Computed values

An O atom (bonded to 3 In and 1 Zn; 2.98 Å from the defect) at an O vacancy (charge +2; the missing O was bonded to 2 In, 1 Ga and 1 Zn; nearest metals In at 2.4 Å, In at 2.5 Å, Ga at 2.6 Å, Zn at 2.9 Å and Zn at 3.0 Å) in amorphous In-Ga-Zn oxide (In:Ga:Zn = 3:2:1) was studied in HSE06 on r²SCAN geometries (remark: such values missed their lab check; a learned potential made the glass), where its quadrupole coupling C_Q of ¹⁷O equals -3.74 MHz. An O atom (bonded to 3 In at 2.07 to 2.14 Å) in non-crystalline In-Ga oxide of metal composition In:Ga = 3:1 (defect-free, melt-quenched sample 8) was studied in r²SCAN with semicore states (remark: such values missed their lab check; a learned potential made the glass), where its quadrupole coupling C_Q of ¹⁷O equals 4.04 MHz. Within DFT-r2SCAN, an O atom (bonded to 1 In and 3 Ga; 3.90 Å from the defect) at interstitial H (charge -1; as a hydroxyl; nearest metals Ga at 2.4 Å, Ga at 2.6 Å, In at 2.6 Å, Ga at 2.7 Å and In at 3.0 Å) in non-crystalline In-Ga oxide of metal composition In:Ga = 1:2 (remark: such values missed their lab check; a learned potential made the glass; metals trap two of the electrons, and in HSE06 such forms are almost never as stable as charge +1) is found to have a quadrupole coupling C_Q of ¹⁷O of 2.56 MHz and a field-gradient asymmetry η of 0.67. An O atom (bonded to 2 In and 1 Ga; 3.85 Å from the defect) at an O vacancy (charge +2; the missing O was bonded to 4 In; nearest metals In at 2.0 Å, In at 2.6 Å, In at 2.6 Å, In at 2.7 Å and In at 3.6 Å) in amorphous In-Ga-Zn oxide (In:Ga:Zn = 4:1:1) was studied in LAK on r²SCAN geometries (remark: such values missed their lab check; a learned potential made the glass; includes a lasting rearrangement of the glass), where its quadrupole coupling C_Q of ¹⁷O equals 5.52 MHz. An O atom (neighbours Ga at 1.85 Å (which has 4 O), Ga at 1.86 Å (4 O), Zn at 2.10 Å (3 O); 3.36 Å from the defect) at an O vacancy (charge 0; the missing O was bonded to 2 Ga and 1 Zn; nearest metals Ga at 1.6 Å, Zn at 1.7 Å, Ga at 2.8 Å, Zn at 3.0 Å and Ga at 3.2 Å) in non-crystalline Ga-Zn oxide of metal composition Ga:Zn = 1:1 was studied in HSE06 on r²SCAN geometries (remark: such values missed their lab check; a learned potential made the glass), where its quadrupole coupling C_Q of ¹⁷O equals 5.90 MHz and its field-gradient asymmetry η equals 0.27. Within HSE06 on r²SCAN geometries, an O atom (neighbours Zn at 1.88 Å (which has 3 O), Zn at 2.05 Å (5 O), In at 2.07 Å (4 O); H at 2.26 Å; 2.26 Å from the defect) at an O vacancy with one H 3.8 Å away (charge -1; as H on metal; the missing O was bonded to 1 Ga and 2 Zn; the metals nearest to the vacant site are In at 1.6 Å, In at 1.8 Å, Zn at 1.9 Å, Zn at 3.5 Å and In at 3.6 Å) in a-In–Ga–Zn–O with cation ratio In:Ga:Zn = 5:1:3 (remark: such values missed their lab check; a learned potential made the glass; it may ionize in a larger cell; metals trap two of the electrons, and in HSE06 such forms are almost never as stable as charge +1) is found to have a quadrupole coupling C_Q of ¹⁷O of 5.03 MHz and a field-gradient asymmetry η of 0.54. An O atom (bonded to 2 Ga; 2.61 Å from the defect) at interstitial H (charge -1; as H on metal; nearest metals Ga at 1.6 Å, Ga at 1.7 Å, Ga at 2.8 Å, Ga at 3.0 Å and Ga at 3.1 Å) in non-crystalline Ga-Zn oxide of metal composition Ga:Zn = 5:1 was studied in HSE06 on r²SCAN geometries (remark: such values missed their lab check; a learned potential made the glass; usually not the lowest form at this charge), where its quadrupole coupling C_Q of ¹⁷O equals 5.00 MHz. Within LAK on r²SCAN geometries, an O atom (bonded to 3 Ga; 2.87 Å from the defect) at interstitial H (charge -1; as a hydroxyl; nearest metals Ga at 2.4 Å, Ga at 2.5 Å, Ga at 2.7 Å, Ga at 2.7 Å and Ga at 2.8 Å) in a-Ga2O3 (remark: such values missed their lab check; a learned potential made the glass; metals trap two of the electrons) is found to have a quadrupole coupling C_Q of ¹⁷O of 3.73 MHz. An O atom (bonded to 3 In and 1 Zn; 3.70 Å from the defect) at an O vacancy (charge +2; the missing O was bonded to 2 In and 2 Zn; nearest metals Zn at 2.3 Å, In at 2.4 Å, In at 2.4 Å, Zn at 2.7 Å and In at 3.8 Å) in non-crystalline In-Zn oxide of metal composition In:Zn = 5:1 was studied in HSE06 on r²SCAN geometries (remark: such values missed their lab check; a learned potential made the glass; the sign means little, as η is near 1), where its quadrupole coupling C_Q of ¹⁷O equals -3.25 MHz. Within DFT-r2SCAN, an O atom (bonded to 4 Zn; 2.81 Å from the defect) at an O vacancy with one H 3.9 Å away (charge -1; as H on metal; the missing O was bonded to 1 Ga and 3 Zn; the metals nearest to the vacant site are Zn at 1.5 Å, Zn at 1.6 Å, Zn at 1.8 Å, Zn at 2.0 Å and Zn at 3.3 Å) in non-crystalline Ga-Zn oxide of metal composition Ga:Zn = 1:2 (remark: such values missed their lab check; a learned potential made the glass; metals trap two of the electrons, and in HSE06 such forms are almost never as stable as charge +1) is found to have a quadrupole coupling C_Q of ¹⁷O of 2.49 MHz and a field-gradient asymmetry η of 0.56. An O atom (bonded to 1 In, 2 Ga and 1 Zn; 2.43 Å from the defect) at an O vacancy holding two H (charge 0; as two H on metals; the missing O was bonded to 1 In, 1 Ga and 1 Zn; nearest metals Ga at 1.7 Å, Zn at 2.1 Å, In at 2.3 Å, Ga at 3.3 Å and Ga at 3.7 Å) in amorphous In-Ga-Zn oxide (In:Ga:Zn = 1:4:1) was studied in HSE06 on r²SCAN geometries (remark: such values missed their lab check; a learned potential made the glass), where its quadrupole coupling C_Q of ¹⁷O equals 3.85 MHz. Within DFT-r2SCAN, an O atom (bonded to 3 In; 3.25 Å from the defect) at interstitial H (charge -1; as a hydroxyl; nearest metals In at 2.5 Å, In at 2.6 Å, In at 2.8 Å, In at 2.9 Å and In at 3.3 Å) in non-crystalline In-Zn oxide of metal composition In:Zn = 1:2 (remark: such values missed their lab check; a learned potential made the glass; metals trap two of the electrons, and in HSE06 such forms are almost never as stable as charge +1; includes a lasting rearrangement of the glass) is found to have a quadrupole coupling C_Q of ¹⁷O of 4.95 MHz and a field-gradient asymmetry η of 0.23.